We ran PBEsol+DMFT on Zr2RuIn (space group P4/mmm) (at 8 GPa) and found that its calculated band gap is 0.0 eV.
When AgAu5Cd2 (space group I4/mmm) is calculated with r²SCAN, the calculated band gap is 0.0 eV.
When RbKAs2F8 (space group C2) is calculated with AM05, the calculated band gap is 4.8 eV.
When Cr3Rh (space group Pm-3m) is calculated with LDA, the calculated band gap is 0.0 eV. Experiment gives Cr3Rh (A15, Pm-3n) a band gap of 0 eV (a metal, no gap).